First-principles data

| crystal | symmetry | case | functional | result |
|---|---|---|---|---|
| tetragonal TiNb3SiS4 | I4/mcm | (210) surface plane | r2SCAN | workfunction 5.40 eV |
| orthorhombic Ti3Sn3Os2O16 | Pmm2 | - | r2SCAN+rVV10 | calculated density 7.07 g/cm³; cohesion energy 5.90 eV per atom |